DFT results

diamond cubic Si (Fd$\bar{3}$m, cubic), $\mathrm{Cl_{Si}}$ by DFT-HSE06 -> charge-state transition level (+2/+1) referenced to the VBM 0.22 eV, charge-state transition level (+2/+1) under the CBM 0.93 eV, charge-state transition level (+1/0) referenced to the VBM 0.77 eV, charge-state transition level (+1/0) under the CBM 0.37 eV
NaGdRe4O16·4H2O (P-4n2) by r2SCAN + spin-orbit coupling -> magnetic anisotropy energy density -0.0014 MJ/m³, magnetocrystalline anisotropy energy -0.0040 meV per magnetic atom
SrPtZn2Ge (Imm2) by DFT-r2SCAN -> η$_{Q}$(Ge) 0.10
CaZnO2 (Pna21), Ca vacancy by r2SCAN with HSE06 band edges -> charge-state transition level (+3/+1) referenced to the VBM 0.19 eV, charge-state transition level (+3/+1) under the CBM 3.65 eV
La4SbAs2 (Cmcm) by r2SCAN+rVV10 -> hull distance 47 meV/atom, cohesion energy 5.16 eV atom⁻¹, density of states at the Fermi level 0.65 per eV per atom, unenhanced Sommerfeld coefficient γ 10.71 mJ/(mol K²), ΔE$_{f}$ with SOC -1.472 eV atom⁻¹
La$_{4}$N$_{2}$Se$_{3}$ (C2/c, monoclinic), $\mathrm{F_{Se}}$, lattice site 4e (0, 0.4, 0.25), growth environment where the defect forms most readily by r2SCAN+rVV10 with HSE06 band edges (remark: further charges may be stable) -> energy of formation for net charge +1 with the electron chemical potential at the VBM -1.57 eV, energy of formation for net charge 0 with the electron chemical potential at the VBM 0.78 eV
hafnium nitride (Hf$_{3}$N$_{4}$) (C2/m, monoclinic), $\mathrm{Nb_{Hf}}$, 4i Wyckoff site with reduced coordinates (0.23, 0, 0.73) by r2SCAN with HSE06 band edges (remark: further charges may be stable) -> charge-state transition level (+1/0) referenced to the VBM 1.88 eV, charge-state transition level (+1/0) under the CBM 0.00 eV
barium niobium oxide (Ba$_{4}$Nb$_{2}$O$_{9}$) (P6$_{3}$/m, hexagonal), $\mathrm{La_{Ba}}$, 2b lattice site, (x, y, z) = (0, 0, 0), growth limit where this defect forms most easily by r2SCAN with HSE06 band edges -> midgap formation energy -0.72 eV
K2Li2USe4 (C2/m) by r2SCAN+rVV10 -> calculated minimum direct energy gap 0.91 eV
Y$_{4}$GeO$_{8}$ (Pnma, orthorhombic), $\mathrm{Sb_{Ge}}$ by r2SCAN with HSE06 band edges -> charge-state transition level (+1/0) referenced to the VBM 2.24 eV, charge-state transition level (+1/0) under the CBM 2.76 eV
hafnium titanium oxide (HfTiO$_{4}$) (P1, triclinic), $\mathrm{V_{O}}$[0], Wyckoff position 1a at (0.26, 0.57, 0.16), O-rich limit by DFT-r2SCAN -> formation energy E$_{f}$ 5.9 eV
strontium manganese chromium oxide (Sr$_{2}$MnCrO$_{6}$) (P4/mmm, tetragonal) by DFT-HSE06 -> calculated E$_{g}$ 0.9 eV
V$_{2}$NiRu intermetallic (P4/mmm, tetragonal) by r2SCAN + spin-orbit coupling -> m$_{orb}$(Ni) for M ∥ c 0.020 μ_B
praseodymium silicide (Pr$_{3}$Si$_{2}$) (P4/mbm, tetragonal) by DFT-r2SCAN -> zz component of the Si electric-field-gradient tensor in its principal axis system 2.33 ×10²¹ V/m², η$_{Q}$(Si) 0.40
TiCoPdZn (P4mm) by r2SCAN + spin-orbit coupling -> magnetic anisotropy energy density -0.11 MJ/m³, magnetocrystalline anisotropy energy -0.038 meV per magnetic atom
α-quartz GeO$_{2}$ (P3$_{1}$21, trigonal), $\mathrm{V_{O}}$-$\mathrm{V_{O}}$ associate by PBE0 -> charge-state transition level (0/-1) referenced to the VBM 5.66 eV, charge-state transition level (-1/-2) referenced to the VBM 5.86 eV
Ti$_{0.8}$Si$_{0.2}$O$_{1.71}$N$_{0.19}$/GaN heterojunction by r2SCAN with hybrid band edges (remark: a learned potential made the glass; this method failed a lab check: barrier for electrons) -> electron barrier from GaN into Ti$_{0.8}$Si$_{0.2}$O$_{1.71}$N$_{0.19}$ 0.851 eV
AuAsO$_{2}$ (C2, monoclinic) by r2SCAN+rVV10 -> root-mean-square displacement of oxygen atoms along a at 298 K 0.113 Å, √⟨u_b²⟩ of O at 298 K 0.156 Å, root mean square atomic displacement (O, ∥ c, 298 K) 0.152 Å
amorphous tin-germanium-tellurium (8 at.% Sn, 28 at.% Ge and 64 at.% Te) by r2SCAN with HSE06's shift (remark: a learned potential made the glass; this method failed a lab check: Tauc gap, between like materials) -> calculated Tauc band gap 0.285 eV
rock salt BaO (Fm$\bar{3}$m, cubic), $\mathrm{Ba_{i}}$, at the chemical potential limit most favorable to the defect by r2SCAN with HSE06 band edges (remark: further charges may be stable) -> energy of formation for net charge +2 with the electron chemical potential at the VBM -1.45 eV, energy of formation for net charge +1 with the electron chemical potential at the VBM 1.86 eV, energy of formation for net charge 0 with the electron chemical potential at the VBM 5.18 eV
AuAsF$_{6}$ (Ia$\bar{3}$, cubic) by DFT-r2SCAN -> zz component of the Au electric-field-gradient tensor in its principal axis system 9.49 ×10²¹ V/m², η$_{Q}$(Au) 0.00, Au NQCC (absolute value) 126 MHz, position of the highest-frequency peak in the gold NQR spectrum 62.8 MHz
MnFe$_{2}$Ir$_{5}$ intermetallic (Pbam, orthorhombic) by r2SCAN + spin-orbit coupling -> iron orbital moment m$_{orb}$ for S ∥ a 0.077 μ_B
potassium uranium oxide (K$_{2}$UO$_{4}$) (I4/mmm, tetragonal), $\mathrm{Co_{U}}$ by r2SCAN with HSE06 band edges -> classical CC-diagram barrier to nonradiative electron trapping by a defect of charge -1 0.51 eV
mercury zinc telluride (HgZnTe$_{2}$) (Pna2$_{1}$, orthorhombic) by r2SCAN+rVV10 -> zz component of the Hg electric-field-gradient tensor in its principal axis system 1.49 ×10²¹ V/m², η$_{Q}$(Hg) 0.98, Hg NQCC (absolute value) 13.9 MHz, position of the highest-frequency peak in the mercury NQR spectrum 7.99 MHz